First-principles data

At the PET-OMat-S (machine-learned potential) level, tetragonal Ba2 Bi2 S1 Y2 (space group I4/mmm) (remark: without LO-TO splitting) shows a highest optical phonon frequency at Γ of 363 1/cm.
At the PET-OMAD-S (machine-learned potential) level, orthorhombic Hg1 S2 Zn1 (space group Pna21) (remark: without LO-TO splitting) shows a highest optical phonon frequency at Γ of 320 1/cm.
At the MACE-MPA-0 (machine-learned potential) level, MnPt2Al4 (space group R-3m) (remark: without LO-TO splitting) shows a highest optical phonon frequency at Γ of 335 1/cm.
According to DFT (PBEsol), Ti2CrCo (space group P4/mmm) (remark: without LO-TO splitting) has a highest optical phonon frequency at Γ of 327 1/cm.
According to PET-MAD-S 1.6 (machine-learned potential), CaYSe2F (space group P4/nmm) (remark: without LO-TO splitting) has a highest optical phonon frequency at Γ of 359 1/cm.
At the PET-OMat-S+D3(BJ) (machine-learned potential) level, monoclinic Bi2 S3 Sb4 Te6 (space group Cm) (remark: without LO-TO splitting) shows a highest optical phonon frequency at Γ of 226 1/cm.
At the DFT (PBEsol) level, monoclinic Si5 Sn2 (space group C2/m) (remark: without LO-TO splitting) shows a highest optical phonon frequency at Γ of 473 1/cm.
According to DFT (PBEsol), Li2TlAsS4 (space group I-42m) (remark: without LO-TO splitting) has a highest optical phonon frequency at Γ of 391 1/cm.
According to SevenNet-l3i5 (machine-learned potential), orthorhombic N2 O1 Ta1 Y1 (space group Pmc21) (remark: without LO-TO splitting) has a highest optical phonon frequency at Γ of 805 1/cm.
According to DFT (PBEsol), orthorhombic S1 Se1 Te1 Zn3 (space group Imm2) (remark: without LO-TO splitting) has a highest optical phonon frequency at Γ of 279 1/cm.
At the DFT (r2SCAN) level, Mn6Rh5Pd (space group Cmmm) (remark: without LO-TO splitting) shows a highest optical phonon frequency at Γ of 269 1/cm.
At the DFT (PBEsol) level, In3Ga2P5 (space group C2) (remark: without LO-TO splitting) shows a highest optical phonon frequency at Γ of 360 1/cm.